ScPd3Sn (Cmcm), (010) surface by r2SCAN meta-GGA -> workfunction 3.91 eV